formula	space group	method	rate of change of the top mode's frequency with pressure [cm-1/GPa]	Grüneisen constant of the highest-frequency vibration	min. Grüneisen γ (modes ≥ 50 cm-1)	modulus of volume elasticity [GPa]
Fe₃Ge	Pm3̄m	r2SCAN	3.3	1.81	1.66	164
YCu₃V₄O₁₂	C2/m	r²SCAN+U	3.4	1.22	0.5	232